Ba3Sn2O7 in Cmmm; r²SCAN0; theoretical largest gap near E_F: 4.866 eV; theoretical energy gap between occupied and unoccupied states: 4.866 eV
SrV2O5 in P21/m, Na substituting for Sr, 1 out of 4; HSE (remark: doubtful); theoretical largest gap near E_F: 2.378 eV; total spin moment per cell: 0.000 μ_B; highest spin magnetic moment among all atomic sites: 0.998 μ_B